Simulation summary

1. Y2NiRh in Amm2: DFT-r2SCAN resistivity × MFP, worst axis 22.0 ×10⁻¹⁶ Ω m²
2. AgMnCl5 in Cc: r2SCAN+U+rVV10 largest local spin moment inside an integration sphere 3.72 μ_B, average spin splitting within 1 eV below the valence band maximum 0.021 eV, mean spin-splitting energy over the first 1 eV of the unoccupied bands 0.029 eV, total energy of the lowest non-AM ordering minus that of the lowest AM ordering 2.4 meV per magnetic atom
3. SmCoSe2O6Cl in P-1, #2: r2SCAN+U Se–O nearest-neighbor distance 1.68 Å, Co–O nearest-neighbor distance 2.03 Å, Sm–O nearest-neighbor distance 2.34 Å, Co–Cl nearest-neighbor distance 2.47 Å
4. ZrSe2 in P63/mmc, #194: r2SCAN+rVV10 m_n* parallel to the (001) plane 1.6 m₀, electron effective mass along the c axis 5.7 m₀
5. ordered CaZn2In0.5Al1.5 in P-4m2, #115: DFT-r2SCAN reflectance at 450 nm 55 %, reflectance at 550 nm 59 %, reflectance at 633 nm 52 %, reflectance at 650 nm 50 %
6. MgCr3Am4O12 in P-1: r2SCAN+U O 2p orbital occupancy per atom 4.9, E_F-referenced center of mass of the occupied O 2p partial DOS -3.99 eV
7. K3Mg2CdCl9 in P-3m1: r2SCAN+rVV10 electron DOS mass m_de 0.40 m₀, CB effective density of states at 300 K 6.3e+18 per cm³, energy of the next conduction band above the lowest one 1.80 eV, hole effective mass 1.9 m₀, hole density-of-states effective mass 7.4 m₀, VB effective density of states at 300 K 5e+20 per cm³
8. Rh2ScY in P4/mmm, #123: DFT-r2SCAN PDOS(E_F) of yttrium 4d orbitals per eV per atom of Y 0.23, PDOS(E_F) of scandium 3d orbitals per eV per atom of Sc 0.26, PDOS(E_F) of rhodium 4d orbitals per eV per atom of Rh 0.31
9. Zn2Cu5Ni in P4/mmm, #123: DFT-r2SCAN (remark: metallic, and in good metals electrons carry most of the heat) B/G 2.96, P-wave velocity V_P 5.03 km/s, v_t 2.43 km/s, mean sound velocity v_m 2.73 km/s, T_D 358 K, amorphous limit of the lattice thermal conductivity 1.1 W m⁻¹ K⁻¹
10. ReCaRa2O6 in Fm-3m, #225: DFT-r2SCAN average spin moment m_s per Re site including the moments it induces 0.99 μ_B
11. RuTl3Br2F6 in C2/m, #12: DFT-r2SCAN PDOS(E_F) of thallium 6s orbitals per eV per atom of Tl 0.035, PDOS(E_F) of thallium 6p orbitals per eV per atom of Tl 0.012, PDOS(E_F) of ruthenium 4d orbitals per eV per atom of Ru 1.40, PDOS(E_F) of bromine 4p orbitals per eV per atom of Br 0.11, PDOS(E_F) of fluorine 2p orbitals per eV per atom of F 0.10
12. RhKAs2O7 in P-1, #2: DFT-r2SCAN V/N 14.0 Å^3/atom